Formula  System  Method  Remark  Result
Al2O3(0001) (α phase, bare surface)  ligand transfer O* + NbF5 → O-NbF4* + F*, which hands F to a top Al atom (originally bonded to 3 O), lateral cell area of 1.37 nm²  r2SCAN+rVV10  -  zero-point correction to the activation barrier (from the adsorbed state) -0.02 eV; zero-point correction to the transition-state energy (relative to the separated reactants) 0.04 eV; zero-point correction to the adsorption energy before reaction 0.07 eV; zero-point correction to the reaction energy (from the separated reactants to the product) 0.04 eV
Ge(110) surface with its remaining dangling bonds terminated by H  reaction B2H6(g) → BH3* + BH3(g) (dissociative adsorption) at two bonded surface atoms (bare Ge and bare Ge), 1.36 nm² slab cell  r2SCAN+rVV10  the saddle covers only part of the step  zero-point correction to the activation barrier (from the adsorbed state) -0.07 eV; zero-point correction to the transition-state energy (relative to the separated reactants) -0.04 eV
Si(100)-(2×1) with one Si–OH and one Si–H on every dimer (same-side OH ordering along the row)  reaction O-H* + AlMe3 → O-AlMe2* + CH4 (first ligand exchange), periodic cell with a 1.18 nm² cross section  r2SCAN+rVV10  -  zero-point correction to the activation barrier (from the adsorbed state) -0.13 eV; zero-point correction to the transition-state energy (relative to the separated reactants) -0.04 eV; zero-point correction to the adsorption energy before reaction 0.09 eV; zero-point correction to the reaction energy (from the separated reactants to the separated products) 0.06 eV
H-covered Si(001)-2×1, with one P atom just under the site  reaction SiCl2(g) + H* → SiHCl2* (insertion in a surface bond) at a surface Si atom, 2.36 nm² cell  r2SCAN+rVV10  its electronic state is in doubt; other bonds change too  zero-point correction to the activation barrier (from the start of the path) -0.04 eV; zero-point correction to the transition-state energy (relative to the separated reactants) -0.01 eV
Cl-covered Si(001)-2×1  reaction Ge2H6(g) + Cl* → GeH3* + GeH3Cl(g) (exchange with a surface group; the two bonds swap partners) at a surface Ge atom next to Ge, 2.36 nm² slab cell  r2SCAN+rVV10  -  zero-point correction to the activation barrier (from the adsorbed state) -0.02 eV; zero-point correction to the transition-state energy (relative to the separated reactants) -0.01 eV; zero-point correction to the adsorption energy before reaction 0.01 eV; zero-point correction to the reaction energy (from the separated reactants to the separated products) 0.02 eV
OH-terminated α-cristobalite SiO2(101) (4.9 single silanols/nm²)  etch step (*O)3Si(OH) + FNO(g) → (*O)3SiF + OH(NO)(g) (FNO replacing OH), lateral cell area of 1.63 nm²  r2SCAN+rVV10  -  zero-point correction to the activation barrier (from the adsorbed state) 0.01 eV; zero-point correction to the transition-state energy (relative to the separated reactants) 0.05 eV; zero-point correction to the adsorption energy before reaction 0.04 eV; zero-point correction to the reaction energy (from the separated reactants to the separated products) 0.03 eV
clean (10-10)-oriented InN surface  reaction Mg(C5H5)2(g) → MgC5H5* + C5H5* (dissociative adsorption; MgC5H5 goes to the N atom and C5H5 to the In atom) at two bonded surface atoms (bare In and bare N), 1.61 nm² slab cell  r2SCAN+rVV10  the saddle covers only a later part of the step; the saddle may be that of another motion  zero-point correction to the activation barrier (from an intermediate) -0.02 eV; zero-point correction to the transition-state energy (relative to the separated reactants) -0.03 eV
a-Si3N4 with coverages of 4.3 nm⁻² for F and 4.3 nm⁻² for NH  etch step (*N)2SiF2 + HF(g) → (*N)SiF3 + *NH (HF breaking the Si-N back bond; once the site has reacted with 1 HF), 1.16 nm² slab cell, reaction at the Si with starting bonds of 1.58 and 1.58 Å to F and 1.72 and 1.74 Å to N, of which the 1.72 Å one is cleaved  r2SCAN+rVV10  one patch of a glass that a learned potential made; one site of one small amorphous model; the surface is metastable, as it has a lower form  zero-point correction to the activation barrier (from the adsorbed state) -0.07 eV; zero-point correction to the transition-state energy (relative to the separated reactants) 0.00 eV; zero-point correction to the adsorption energy before reaction 0.07 eV